Simulation summary

| crystal | space group | system | functional | remark | result |
|---|---|---|---|---|---|
| Sb-substituted rutile GeO2 (P42/mnm) ([Sb] = 2.2×10²¹ cm⁻³, 6.25% of Ge sites) | - | periodic array of neutral dopants, at the undoped r2SCAN lattice, no spin-orbit coupling | r2SCAN | the same calculation in HSE06 missed its lab check | absorption-edge blueshift of the pristine host in the rigid-band approximation (RBA) at equivalent electron doping 1.869 eV; m*_e,opt of the undoped host in the RBA at matched carrier density 0.557 m0; unscreened plasma frequency ħω_p (rigid-band model of the undoped host, same electron density) 2.35 eV |
| zircon-type ZrSiO4 | - | Ni incorporated on the Si sublattice | r2SCAN | - | Bader charge on Ni for defect charge state q = -1 1.52 e; Bader charge on Ni for defect charge state q = -2 1.27 e; Bader charge on Ni for defect charge state q = -3 0.90 e |
| O3 on NH2-functionalized α-cristobalite SiO2(101) (4.9 NH2 per nm²) | - | coverage 0.61 per nm², intact | ωB97M-V//r2SCAN+rVV10 | not checked against measurements; the surface is metastable, as it has a lower form; at best metastable, as a reacted form is lower in r2SCAN+rVV10 | E_slab+ads − E_slab − E_ads,free -0.10 eV |
| Al | Fm-3m, no. 225 | Cu_Al–Ti_Al defect pair, 108-site supercell | PBEsol on rescaled r2SCAN geometries | the same calculation in r2SCAN missed its lab check on indium's pairs in Cu and Ag; may not be converged with the k-mesh | maximum binding energy among the configurations examined (attraction positive) 0.034 eV |
| scandium-doped HfO2 in the polar Pca2_1 phase, Sc on 12.5% of cation sites with compensating V_O on 3.12% of O sites | - | (111) film at -2% biaxial strain, one quasi-random Hf28Sc4O62 cell, uniform polarization reversal through the tetragonal structure | LDA | not checked against measurements; includes an atom's hop to another site; the tetragonal structure is distorted | energy barrier for polarization reversal 47.4 meV per formula unit; energy difference between the reversed and initial states at fixed dopant positions 18.2 meV per formula unit; P_s = ΔP/2 along the c axis 54.0 μC/cm2 |
| monoclinic HfO2 | P21/c, no. 14 | Sn incorporated on the Hf sublattice next to W incorporated on the Hf sublattice, charge +2 | r2SCAN | - | Bader charge of one O atom 3.0 Å from the defect center (higher value of the 2 types at that distance) -1.18 e; Bader charge on a single O atom at 3.1 Å from the defect centre -1.28 e; Bader charge on a single Hf atom at 3.2 Å from the defect centre 2.66 e; Bader charge on a single O atom at 3.2 Å from the defect centre -1.29 e; Bader charge on a single O atom at 3.7 Å from the defect centre -1.25 e; Bader charge on a single O atom at 3.8 Å from the defect centre -1.34 e |
| monoclinic ZrO2 | - | Ti incorporated on the Zr sublattice next to the F interstitial, charge -2, spin 1/2, about C1 symmetry, nucleus: O with 3 Zr at 2.13 to 2.20 Å and 1 Ti at 2.30 Å, 2.3 Å from the atom with the most spin | r2SCAN on HSE06 geometries | in a test radical the isotropic part was over 25% off the all-electron value | a_iso(¹⁷O) -3.44 MHz; axial component of the ¹⁷O hyperfine tensor, (A∥ − A_iso)/2 -1.72 MHz |
| reconstructed β-Si3N4(0001) without any termination | - | one impact of a neutral 25 eV Ar atom, incident along the normal, aimed at a point 0.1 Å from the middle of the widest gap between the top atoms, on a line that passes 0.24 Å from N 1.7 Å below the top and 1.54 Å from Si 1.9 Å below the top, slab at 0 K, depths below the host's highest atom, negative above it | r2SCAN molecular dynamics | one trajectory, not a mean | projectile depth in the 1.2 fs snapshot -1.67 Å; projectile depth in the 7.1 fs snapshot -1.02 Å; projectile depth in the 13.1 fs snapshot -0.37 Å; projectile depth in the 20 fs snapshot 0.26 Å; projectile depth in the 21.6 fs snapshot 0.38 Å; projectile depth in the 34.4 fs snapshot 0.88 Å |